| Compound | Space group | System | Method | Remark | Result |
|---|---|---|---|---|---|
| Au4Cu4In(100) | I4/m | film thickness 12.1 Å | HSE06 | doubtful | density of states within about 0.2 eV of the Fermi energy 0.311 states/eV per atom |
| CaLa2Ir(11-20) | R-3m | film thickness 6.2 Å | PBEsol | - | density of states within about 0.2 eV of the Fermi energy 1.180 states/eV per atom |
| Zr2CoNi(100) | P21/m | film thickness 9.8 Å | r2SCAN | - | density of states within about 0.2 eV of the Fermi energy 0.860 states/eV per atom |
| MnPt6Ni5 | P2/m | (001) surface, 19.4 Å film | HISS | doubtful: the cells may be in different spin or electronic states, so their differences needn't come from the stated change | density of states within about 0.2 eV of the Fermi energy 0.259 states/eV per atom; spin polarization near the Fermi level -7.40 % |
| Sc3Te2S2 | C2/m | - | r2SCAN+SOC | - | density of states within about 0.2 eV of the Fermi energy 0.307 states/eV per atom |
| Pt4AuSn(001) | P21/m | film thickness 6.9 Å | r2SCAN+SOC | - | density of states within about 0.2 eV of the Fermi energy 0.757 states/eV per atom |
| Y2HfGa2 | - | (100) film, roughly 14 angstroms thick, using the ordered phase's crystallographic axes, outermost gallium atoms replaced by aluminum | PBEsol | - | density of states within about 0.2 eV of the Fermi energy 1.187 states/eV per atom |
| D022 niobium trialuminide(100) | - | film thickness 9.6 Å | r2SCAN | - | density of states within about 0.2 eV of the Fermi energy 0.410 states/eV per atom |
| TaNbCrRu | - | (110) film, about 11 Å thick, with Ti for the outermost Cr | HSE06 | - | density of states within about 0.2 eV of the Fermi energy 0.532 states/eV per atom |
| Y3Rh2Sn | - | (101) film, about 10 Å thick (on the ordered crystal's own axes) | BLYP | - | density of states within about 0.2 eV of the Fermi energy 0.619 states/eV per atom |
| Ni2CuIn2(11-20) | P3m1 | film thickness 8.4 Å | HSE06 | - | density of states within about 0.2 eV of the Fermi energy 0.448 states/eV per atom |
| ordered Ba0.75Sr0.25 | Cmcm | - | r2SCAN | - | density of states within about 0.2 eV of the Fermi energy 1.252 states/eV per atom |
| Sc3Ru2Al | P4/mmm | (101) surface, 6.1 Å film | HSE06 | doubtful | density of states within about 0.2 eV of the Fermi energy 0.560 states/eV per atom |
| Nb2Co2In | P4/mbm | (101) surface, 7.0 Å film | HSE06 | - | density of states within about 0.2 eV of the Fermi energy 0.434 states/eV per atom |
| Y2Zn2Al | - | (100) film, about 10 Å thick (on the ordered crystal's own axes), with La for the outermost Y | HSE12s | - | density of states within about 0.2 eV of the Fermi energy 0.862 states/eV per atom |
| SrGa2Al | Pnma | (001) surface, 5.7 Å film | r2SCAN | - | density of states within about 0.2 eV of the Fermi energy 0.387 states/eV per atom |
| FeCo4(0001) | R-3m | film thickness 4.0 Å | BEEF-vdW | - | density of states within about 0.2 eV of the Fermi energy 1.357 states/eV per atom; spin polarization near the Fermi level -81.58 %; maximum spin magnetic moment on a single atom 2.763 μ_B |
| Hf2NiC | Cmcm | - | LDA | - | density of states within about 0.2 eV of the Fermi energy 0.440 states/eV per atom |
| TaSnS4 | P21/m | sheet, 1 layer | r2SCAN+rVV10 | doubtful | density of states within about 0.2 eV of the Fermi energy 0.217 states/eV per atom |
| TlFeS2(100) | C2/m | film thickness 10.1 Å | r2SCAN | not the ground state; doubtful | density of states within about 0.2 eV of the Fermi energy 0.789 states/eV per atom |
| Fe3Pt4Ni2(100) | C2/m | film thickness 11.8 Å | r2SCAN | - | density of states within about 0.2 eV of the Fermi energy 0.686 states/eV per atom; spin polarization near the Fermi level -54.55 % |
| Ir5Rh4 | I4/mmm | (001) surface, 7.6 Å film | vdW-DF | - | density of states within about 0.2 eV of the Fermi energy 1.604 states/eV per atom |
| SrMgPtGa2 | Imm2 | - | PBEsol | - | density of states within about 0.2 eV of the Fermi energy 0.545 states/eV per atom; VRH shear modulus G 24.57 GPa; Young's modulus E in the Hill approximation 65.46 GPa; Poisson's ratio νH in the Hill approximation 0.332; longitudinal sound velocity vl (polycrystalline) 3.723 km/s; polycrystalline shear wave velocity 1.866 km/s |
| TiNb2Ga4(101) | I4/mmm | film thickness 8.4 Å | r2SCAN | - | density of states within about 0.2 eV of the Fermi energy 0.583 states/eV per atom |
| NdTe (neodymium monotelluride) | - | (001) film, approx. thickness 10 Å, Mn instead of the outermost Nd | HSE06 | doubtful | density of states within about 0.2 eV of the Fermi energy 0.320 states/eV per atom |
| Ag3Cu(110) | P4/mmm | film thickness 8.0 Å | HSE03 | doubtful | density of states within about 0.2 eV of the Fermi energy 0.316 states/eV per atom |
| CaMg2Cu4 | - | (100) film, about 13 Å thick (on the ordered crystal's own axes), with Ag for the outermost Cu | r2SCAN | - | density of states within about 0.2 eV of the Fermi energy 0.404 states/eV per atom |
| Ir2Rh(100) | I4/mmm | film thickness 6.7 Å | EV93 | - | density of states within about 0.2 eV of the Fermi energy 1.613 states/eV per atom |
| YScAgCu | - | (110) film, approx. thickness 10 Å, La instead of the outermost Y | r2SCAN | - | density of states within about 0.2 eV of the Fermi energy 0.831 states/eV per atom |
| Hf6Sb2As | - | (10-10) film, roughly 13 angstroms thick, using the ordered phase's crystallographic axes, outermost hafnium atoms replaced by titanium | HSE06 | - | density of states within about 0.2 eV of the Fermi energy 0.431 states/eV per atom; spin polarization near the Fermi level -13.75 %; maximum spin magnetic moment on a single atom 0.926 μ_B |
| Co2PdNi4 | R-3m | - | LDA | - | density of states within about 0.2 eV of the Fermi energy 1.359 states/eV per atom; spin polarization near the Fermi level -74.09 %; maximum spin magnetic moment on a single atom 1.710 μ_B |
| AgCu2Sn4 | - | (10-11) film, roughly 7 angstroms thick, using the ordered phase's crystallographic axes, outermost tin atoms replaced by bismuth | optB86b-vdW | - | density of states within about 0.2 eV of the Fermi energy 0.352 states/eV per atom |